Computed values

| Formula | Space group | System | Method | Result |
|---|---|---|---|---|
| Na2MgSn | No. 194 | - | r²SCAN+rVV10 | volumetric mass density 2.88 g/cc; energy of cohesion 2.17 eV/atom |
| TlMnCrCl6 | No. 216 | - | r²SCAN+U+rVV10 | volumetric mass density 3.81 g/cc; E_compound − E_competing phases 117 meV atom⁻¹ |
| HoCoSi2 | Cmcm | - | DFT-r2SCAN | volumetric mass density 7.33 g/cc; E_compound − E_competing phases -2 meV atom⁻¹; DOS at EF 0.44 per eV per atom |
| Ra8ZrSn3O16 | No. 71 | nonmagnetic calculation | DFT-r2SCAN | volumetric mass density 8.50 g/cc; energy of cohesion 5.28 eV/atom |